Calculated properties

At the RPBE on r2SCAN geometries level, Sc impurity in AlRu (space group Pm-3m, #221) (Δμ_i ≤ 0 and vacancy E_f ≥ 0 as the only bounds on the rich limits, no limits from other compounds) (remark: the same calculation in r2SCAN missed its lab check; this route is in doubt) shows an equilibrium activation energy for diffusion by the Ru vacancy mechanism, relative to its most stable site (Ru-rich limit) of 4.78 eV, a Q (V_Al mechanism, equilibrium, Ru-rich, from the most stable site) of 5.16 eV, a Q (V_Ru mechanism, equilibrium, Al-rich, from the most stable site) of 2.27 eV and an equilibrium activation energy for diffusion by the Al vacancy mechanism, relative to its most stable site (Al-rich limit) of 7.73 eV.